DFT results

BiAcI [Cmcm] was studied in r2SCAN+rVV10, where its ρ equals 7.99 g/cc, its energy relative to competing phases equals 29 meV/atom, its cohesion energy equals 3.98 eV atom⁻¹ and its total density of states (TDOS) at E$_F$ equals 0.12 per eV per atom.